ωB97M-V/C-PCM//B3LYP-D4 predicts that the aqueous cleavage of the B-O bond of B(OH)2-OSi(OH)3 (a cluster model of borosilicate glass) by water (helped by H2SO4) (3 further explicit waters, etchant at 1 mol/L, its parts already together, an alternative to the lowest path found, associative path) (remark: this method missed its lab check) has a Gibbs free energy barrier at 25 °C (largest rise from the reactants or any preceding minimum) of 72.2 kJ/mol.
r2SCAN+rVV10 on r2SCAN geometries gives the recoil ejection of Ti from the surface of pristine (100) facet of TiN (kick along the outward normal to the Ti atom, which has 5 Ti-N bonds to the surface and lies 0.16 Å below the highest atom, 0.71 nm² cell at 0 K) (remark: not checked against measurements; the free atom's calculated spin isn't the real one's) an energy cost of removing a neutral titanium atom with all atomic positions fixed of 9.62 eV.
r2SCAN+rVV10 predicts that the band of the symmetric Si-H stretch of SiH3 bonded to Ge (one mode per cell) at the reacting site after the step SiH4(g) → SiH3* + H* (at the two atoms of one dimer (bare Si and bare Ge)) on Si(001)-(2×1) slab with the remaining surface sites passivated by hydrogen (2.4 nm² cell) (remark: the product may have lower forms) has a mean internuclear distance r of the bonds taking part in the stretch of 1.485 angstrom and a bond-parallel Cartesian force constant k∥ between the two bonded atoms of 16.7 eV/Å².
r2SCAN + T-matrix and Boltzmann transport predicts that substitutional Ru (Ru_C) in cubic C [Fd3̄m] (neutral, 1e20 defects/cm³) (remark: this method missed its lab check) has a lattice thermal conductivity κL at room temperature for a boundary mean free path of 20 nm of 63.4 W m⁻¹ K⁻¹, a lattice thermal conductivity κL at room temperature for a boundary mean free path of 100 nm of 175 W m⁻¹ K⁻¹ and a lattice thermal conductivity κL at room temperature for a boundary mean free path of 1000 nm of 334 W m⁻¹ K⁻¹.
r2SCAN+rVV10 predicts that a bilayer of GaSe-type In2SSe (Se-In-In-S from the bottom) on InSe in AbbA CaaC stacking (sites lettered from the bottom, anions in capitals, strained to a common lattice) (remark: not checked against measurements) has a stacking energy relative to AbbA BccB of -0.26 meV per unit cell, an interlayer separation measured between the facing planes of atoms of 3.142 angstrom, an electrostatic potential difference (vacuum above minus vacuum below) of -170.2 mV, an ω_shear (rigid layers) of 12.8 1/cm, an interlayer breathing mode of rigid layers of 23.4 1/cm and a bottom-to-top interlayer electron transfer Δn of -0.24 ×10¹² cm⁻².
CCSD(T)//ωB97X-D3(BJ) gives the gas-phase dissociative ionization e⁻ + TiF2(OH)2 → TiF2(OH)⁺ + OH + 2 e⁻ (remark: not checked against measurements) a 0 K thermochemical threshold energy of 13.26 eV.
HSE06-D3(BJ)//r2SCAN+rVV10 gives the reaction [C4H8O]H* + Ru(EtCp)2 → [C4H8O]Ru(EtCp)* + EtCpH (Ru(EtCp)2 = bis(ethylcyclopentadienyl)ruthenium) at a full inhibitor layer of butanal (bound by butanal + H* → C4H9O*; 3.0 per nm²), less one molecule per cell, on hydroxylated ZrO₂(1̄11) in the monoclinic phase, with 4.5 bridging OH/nm² (1.33 nm² cell) (remark: not checked against measurements) a ΔE_rxn (separated reactants → adsorbed products) of 1.46 eV.
LAK on r2SCAN geometries predicts that an O atom (bonded to 1 In and 3 Zn at 1.90 to 2.15 Å) in amorphous InGaZnO4 of low density (4.75 g/cm³) (defect-free, quenched sample 2) (remark: such values missed their lab check; a learned potential made the glass) has a ¹⁷O quadrupole coupling C_Q (eQV_zz/h) of 1.18 MHz.
rev-vdW-DF2//r2SCAN+rVV10 gives the etch step (*O)3SiF + COF2(g) → (*O)2SiF2 + *OCOF (COF2 breaking the Si-O back bond) on α-cristobalite SiO₂(101) surface with a coverage of 4.9 F/nm² (1.63 nm² cell) (remark: r2SCAN+rVV10 missed its lab check on barriers) an E_act (adsorbed reactants → TS) of 1.79 eV, a transition-state energy minus the sum of the isolated reactant energies of 1.55 eV, a back-reaction barrier of 1.21 eV and an Ea,overall (largest value of later-state energy minus earlier-state energy) of 1.79 eV.
HSE06 ΔSCF on r2SCAN+rVV10 geometries predicts that a C atom (in CHO2; bonded to H and 2 O) of reacted HCOOH (split into CHO2 (on Hf) and H (on O)) on amorphous HfO2 with 6.7 OH per nm² (coverage 0.84 per nm²) (remark: its lab check passed, but had no case like this; one small patch, and a learned potential made the glass; other products may be lower; less sure, as electrons probably drifted into a level that the hole pulls down) has a C 1s BE (vs. E_vac of the adsorbate-free surface, one-point calibration to experiment) of 293.23 eV.
HSE06 (relaxed in HSE06) predicts that Cl on O's site in amorphous In-Ga-Zn oxide (In:Ga:Zn = 1:3:6) (at an O site originally bonded to Ga at 1.82 Å, Ga at 1.83 Å, Zn at 1.98 Å, Fermi level at the conduction band minimum, against ½Cl2 and ½O2) (remark: a learned potential made the glass; not checked against measurements; one site in one model) has a charged-state formation energy (q = +1) of 3.10 eV.
transition-state theory on rev-vdW-DF2//r2SCAN+rVV10 gives the reaction Hf(NMe2)4 → C8H23HfN4* + H* (by C-H scission; Hf(NMe2)4 = tetrakis(dimethylamido)hafnium) on non-crystalline RuO₂ skin on Ru(0001) carrying 3.8 OH groups per nm² (native oxide of ruthenium, modelled) (1.57 nm² cell, gas at 10 Pa) (remark: this method missed its lab check on sticking probabilities; a structure isn't fully relaxed; includes a change of the surface's moments; includes a rearrangement of the surface; its electronic state is in doubt; one patch of a glass that a learned potential made; other bonds change too; the product can fall back, so it assumes a further step that takes 1 s; with estimated vibrations) a log10 of the net turnover frequency in s⁻¹ at 150 °C, neglecting competing reactions of -1.8, a log10 of the net turnover frequency in s⁻¹ at 250 °C, neglecting competing reactions of -1.3, a log10 of the net turnover frequency in s⁻¹ at 350 °C, neglecting competing reactions of -1.1 and a log10 of the net turnover frequency in s⁻¹ at 450 °C, neglecting competing reactions of -0.9.
r2SCAN gives germanium (space group Fd-3m) substitutionally doped with indium to 3.4×10²⁰ atoms/cm³ (0.781 atomic percent) (periodic array of neutral dopants, at the undoped r2SCAN lattice, no spin-orbit coupling, conduction band edge taken at L) (remark: not checked against measurements; the band edge that is followed isn't the host's outermost in this method) a theoretical undoped band-gap energy Eg0 of 0.448 eV.
r2SCAN-D4//PBE0-D3(BJ) predicts that the gas-phase reaction Ge(NiPr2)4 → Ge(NiPr2)3 + NiPr2 (remark: not checked against measurements) has a bond dissociation energy at 298 K (as an enthalpy) of 179.8 kJ/mol.
ωB97X-D3(BJ) gives the TS of the ligand exchange PtF₆(g) + AlCl₃(g) → PtClF₅(g) + AlCl₂F(g) (triplet path) a r(Pt–F) for the bond being broken of 2.19 angstrom, a Mayer bond order for the Pt-F bond being cleaved of 0.26, a r(Al–Cl) for the bond being broken of 3.41 angstrom, a Mayer bond order for the Al-Cl bond being cleaved of 0.03, a r_Pt–Cl (forming bond) of 2.87 angstrom and a Mayer bond order between the bond-forming Pt and Cl atoms of 0.38.
r2SCAN gives polar o-HfO₂ with 3.12% of the cations replaced by Co and 1.56% of the O sites left vacant as compensation (stress-free, one quasi-random Hf31CoO63 cell, uniform polarization reversal with the polar and spacer layers swapping roles) (remark: not checked against measurements) a relative energy of the reversed state (initial state = 0, dopants not redistributed) of 18.8 meV per formula unit and a spontaneous polarization Ps (half the switched charge along c) of 49.1 μC cm⁻².